formula	case	functional	remark	result
gaseous SnMe2F2⁺	doublet, cation of: difluorodimethyltin	ωB97X-D3(BJ)	-	shortest distance from the central tin atom to a ligand carbon atom 2.107 Å; longest center-to-ligand Sn–C distance 2.439 Å; Sn–F distance (center to ligand) 1.875 Å; bond angle ∠(C–Sn–C) 109 deg; θ_min(C–Sn–F) 94 deg; ∠(C–Sn–F)_max 123 deg
gaseous SnMe3(OCH2CF3)⁻	doublet, anion of: trimethyl(2,2,2-trifluoroethoxo)tin	ωB97X-D3(BJ)	the ion is at best metastable	shortest distance from the central tin atom to a ligand carbon atom 2.167 Å; longest center-to-ligand Sn–C distance 2.265 Å; distance between the tin and oxygen atoms 2.212 Å; minimum C-Sn-C angle 97 deg; max. bond angle C-Sn-C 104 deg; θ_min(C–Sn–O) 89 deg
gaseous SnMe3(SiMe3)⁻	doublet, anion of: trimethyl(trimethylsilyl)tin	ωB97X-D3(BJ)	the ion is at best metastable	shortest distance from the central tin atom to a ligand carbon atom 2.199 Å; longest center-to-ligand Sn–C distance 2.276 Å; distance between the tin and silicon atoms 2.696 Å; minimum C-Sn-C angle 95 deg; max. bond angle C-Sn-C 100 deg; θ_min(C–Sn–Si) 96 deg
gaseous SnMe3(Me-amd)⁺	doublet, cation of: (N,N'-dimethylacetamidinato)trimethyltin	ωB97X-D3(BJ)	-	shortest distance from the central tin atom to a ligand carbon atom 2.108 Å; longest center-to-ligand Sn–C distance 2.120 Å; shortest distance from the central tin atom to a ligand nitrogen atom 2.227 Å; longest center-to-ligand Sn–N distance 2.866 Å; minimum C-Sn-C angle 113 deg; max. bond angle C-Sn-C 121 deg